compound	space group	functional	average DOS within approximately ±0.2 eV of the Fermi level [states/eV per atom]
Ge3Sn2	R-3m, #166	PBE	0.070